BaCa2Ta2O8 (R3m, rhombohedral) | PBEsol (remark: doubtful) | orientationally averaged effective hole mass (harmonic average) 2.787 m₀